We ran DFT-PBEsol on face-centered cubic elemental lithium and found that its density of states within about 0.2 eV of the Fermi energy is 0.498 states/eV per atom and its mean magnitude of the group velocity on the Fermi surface is 7.954 10⁵ m/s.
We ran PBE+D3(BJ) on a (001)-oriented slab of LaC2 (lanthanum carbide) (around 13 angstroms thick, outermost carbon swapped out for boron) and found that its density of states within about 0.2 eV of the Fermi energy is 0.418 states/eV per atom.
When the (110) surface plane of NbMo (I41/amd, No. 141) (9.0 Å slab) is calculated with optB88-vdW (remark: doubtful: the average over energy may be far from the value at the Fermi level itself, and can even change the other way), the density of states within about 0.2 eV of the Fermi energy is 0.887 states/eV per atom.
We ran DFT-PBEsol on Fe2Ni3 (C2/m) and found that its density of states within about 0.2 eV of the Fermi energy is 1.000 states/eV per atom, its spin polarisation near the Fermi level is -66.94 % and its largest local magnetic moment (spin contribution) is 2.608 Bohr magnetons.
We ran WC on a (0001)-oriented slab of Sc2O3 (scandium sesquioxide) (around 7 angstroms thick, outermost oxygen swapped out for sulfur) and found that its density of states within about 0.2 eV of the Fermi energy is 0.219 states/eV per atom.
We ran LDA (VWN) on a (101)-oriented slab of MoCo (around 8 Å thick, {111} surface in the parent cubic setting, substitutional Ni on the outermost Co sites) and found that its density of states within about 0.2 eV of the Fermi energy is 0.905 states/eV per atom.
We ran DFT (LDA) on a (100)-oriented slab of VO2 (vanadium(IV) oxide) (thickness ≈ 11 Å) and found that its density of states within about 0.2 eV of the Fermi energy is 0.648 states/eV per atom.
When the (001) surface plane of tetragonal tungsten silicide (11.7 Å slab) is calculated with rev-vdW-DF2, the density of states within about 0.2 eV of the Fermi energy is 0.519 states/eV per atom.
When the (110) surface of RuFe2Ni (P4/mmm) (6.3 Å film) is calculated with DFT-PBE, the density of states within about 0.2 eV of the Fermi energy is 1.583 states/eV per atom, the spin polarisation near the Fermi level is -10.62 % and the largest local magnetic moment (spin contribution) is 2.970 Bohr magnetons.
When rock-salt columbium carbide is calculated with DFT-r2SCAN, the density of states within about 0.2 eV of the Fermi energy is 0.353 states/eV per atom and the mean magnitude of the group velocity on the Fermi surface is 8.446 10⁵ m/s.
When the (001) surface of orthorhombic PtSi (Pnma) (12.0 Å film) is calculated with DFT-PBE, the density of states within about 0.2 eV of the Fermi energy is 0.318 states/eV per atom.
We ran DFT-PBE on VGe2Sb (R3m, No. 160) and found that its density of states within about 0.2 eV of the Fermi energy is 0.750 states/eV per atom and its mean magnitude of the group velocity on the Fermi surface is 2.508 10⁵ m/s.